First-principles data

Q: What does ωB97X-D3(BJ) give for gaseous Sc(SH)3 (name: tris(sulfanyl)scandium)?
A: The zero-point energy is 0.710 eV, the lowest harmonic wavenumber is 62 cm-1 and the highest harmonic wavenumber is 2711 cm-1.

Q: What does ωB97X-D3(BJ) give for gaseous Si(CH2SiMe3)F3⁺ (doublet, cation of: trifluoro(trimethylsilylmethyl)silane)?
A: The zero-point energy is 3.968 eV.

Task: estimate the ωB97X-D3(BJ) result for gaseous Mo(NH3)⁺ (sextet, cation of: amminemolybdenum).
Answer: zero-point energy 1.047 eV, lowest harmonic wavenumber 372 cm-1 and highest harmonic wavenumber 3560 cm-1

Task: estimate the ωB97X-D3(BJ) result for gaseous ZrS2⁻ (doublet, anion of: zirconium disulfide).
Answer: zero-point energy 0.070 eV

Task: estimate the ωB97X-D3(BJ) result for gaseous IrCl2(NH2)⁺ (doublet, cation of: amidodichloroiridium).
Answer: zero-point energy 0.811 eV, lowest harmonic wavenumber 109 cm-1 and highest harmonic wavenumber 3582 cm-1

Q: What does ωB97X-D3(BJ) give for gaseous MoMeCl5 (name: pentachloro(methyl)molybdenum)?
A: The zero-point energy is 1.217 eV.

Task: estimate the ωB97X-D3(BJ) result for gaseous BH(NEtMe) (name: (ethylmethylamido)hydridoboron).
Answer: zero-point energy 3.349 eV

Q: What does ωB97X-D3(BJ) give for gaseous Ca(allyl)⁺ (singlet, cation of: (allyl)calcium)?
A: The zero-point energy is 1.879 eV.

Q: What does ωB97X-D3(BJ) give for gaseous BCl2(SMe) (name: dichloro(methanethiolato)borane)?
A: The zero-point energy is 1.267 eV, the lowest harmonic wavenumber is 110 cm-1 and the highest harmonic wavenumber is 3192 cm-1.

Task: estimate the ωB97X-D3(BJ) result for gaseous MoCp2Me (name: bis(cyclopentadienyl)(methyl)molybdenum).
Answer: zero-point energy 5.644 eV

Q: What does ωB97X-D3(BJ) give for gaseous Sc(NH2)2⁺ (singlet, cation of: diamidoscandium)?
A: The zero-point energy is 1.339 eV, the lowest harmonic wavenumber is 160 cm-1 and the highest harmonic wavenumber is 3608 cm-1.

Q: What does ωB97X-D3(BJ) give for gaseous GaMe2(NMe2)⁺ (doublet, cation of: (dimethylamido)dimethylgallium)?
A: The zero-point energy is 4.173 eV.